Calculated properties

| Compound | Space group | Case | Method | Remark | Total spin magnetic moment of the cell [Bohr magnetons] | Maximum local spin moment [Bohr magnetons] |
|---|---|---|---|---|---|---|
| SnSi6C7 | R3m | B substituting for C (site 2 of 7), 4.76% B | PBEsol | doubtful | 0.120 | 0.021 |
| KRbAu2 | Fm-3m | neutral Au vacancy, 32-atom cell | PBE | doubtful | 0.244 | 0.002 |
| Ge3N4 | I-43d | neutral N vacancy, 28-atom cell | r2SCAN | - | 1 | 0.129 |
| CaCdC₂O₆ | R3̄ | B dopant on a C site, 1 in 8 | PBEsol | - | 0.999 | 0.184 |
| schafarzikite-type NiSb₂O₄ | - | neutral Ni vacancy, 28-atom cell | r²SCAN+rVV10 | not the ground state | 4 | 1.600 |
| K2O6BrCl | R3m | Se substituting for Cl, 1 in 4 | PBEsol | - | 1 | 0.161 |
| MoSSe | P6̄m2 | P dopant on a Se site, 1 in 8 | HSE03 | doubtful | 0.500 | 0.108 |
| Ga₅AlN₆ | P31m | C dopant on a N site (site 1 of 3), 5.56% C | LDA | doubtful: the moment doesn't fit the electron count, so bands are partly filled on this k-mesh | 0.792 | 0.105 |
| PbFe₂TiO₆ | R3 | neutral Fe vacancy (site 1 of 2), 40-atom cell | PBE | - | 8 | 3.891 |
| GeS₂ | C2/m | Al dopant on a Ge site, 1 in 12 | rVV10 | doubtful: it relaxed to a cell whose proportions differ from the given one's by over 8% | 0.834 | 0.081 |
| Sc4AlInN6 | C2/m | Cd substituting for Sc (site 1 of 2), 1 in 8 | PBEsol | doubtful: a missing or small moment may come from starting with too little spin, or none | 0.000 | 0.000 |
| ScGe₂SbTe₅ | P3m1 | neutral Sb vacancy, 36-atom cell | PBE | doubtful: the moment doesn't fit the electron count, so bands are partly filled on this k-mesh | 0.535 | 0.069 |
| NaAgN2O4 | Cm | C substituting for N (site 2 of 2), 12.5% C | PBEsol | - | 1 | 0.510 |
| 2H-LiNbS₂ | - | Br dopant on a S site, 6.25% Br | PBE | doubtful | 0.009 | 0.002 |
| Mg₂Sn₃O₈ | P6₃mc | Li dopant on a Mg site (6-fold site), 1 in 4 | PBE | - | 0.998 | 0.097 |
| ordered Ga₀.₇₅Al₀.₂₅N | P3m1 | neutral N vacancy (site 4 of 4), 32-atom cell | PBE | doubtful | 0.180 | 0.023 |
| YGa₃N₄ | P3m1 | Ge dopant on a N site (site 1 of 4), 25% Ge | r2SCAN | doubtful: the k-mesh, or the interpolation on it, may be too coarse | 0.086 | 0.035 |
| SnTiS₄ | P3̄m1 | In dopant on a Ti site, 1 in 4 | WC | doubtful | 0.000 | 0.000 |
| ordered Hf₀.₅Ti₀.₅O₂ | P2₁2₁2 | neutral Hf vacancy, 24-atom cell | r2SCAN | - | 4 | 0.665 |
| ordered AlP₀.₅As₀.₅ | R3m | Zn dopant on an Al site (next to 4 As), 1 in 16 | PBEsol+D3 | doubtful: the moment doesn't fit the electron count, so bands are partly filled on this k-mesh | 0.545 | 0.050 |
| TiSiO₄ | C2 | Bi dopant on a Ti site, 1 in 6 | PBEsol+U | - | 1 | 0.275 |
| SrTiO₃ | P4/mmm | neutral Ti vacancy, under +1.5% of biaxial strain in the (001) plane, 30-atom cell | PBEsol+U | - | 4 | 0.459 |
| epsilon-GaTe | P6̄m2 | P dopant on a Te site (site 1 of 2), 1 in 16 | rev-vdW-DF2 | doubtful: the moment doesn't fit the electron count, so bands are partly filled on this k-mesh | 0.516 | 0.031 |
| NaCu₇O₄ | C2/m | Cl dopant on an O site (4-fold site), 1 in 8 | PBE+rVV10L | doubtful: the moment doesn't fit the electron count, so bands are partly filled on this k-mesh | 0.625 | 0.078 |